Simulation summary

formula & case & functional & remark & binding energy (positive if bound) relative to interstitial F 4.7 Å into the amorphous Si4O5N2 (Fermi level at the CBM of Si) [eV] \\
\hline
an O vacancy with added F near the interface of Si4O5N2 on Si(001) & 4.7 Å into the amorphous Si4O5N2 from interface 1 & HSE & one site in one model; its depth differs with its charge; not checked against measurements & 1.66 \\